DFT results

We ran an NMR calculation (GIPAW in PBEsol) on V3GaO9 in C2/c (element: O) and found that its largest ¹⁷O shielding span Ω is 965 ppm.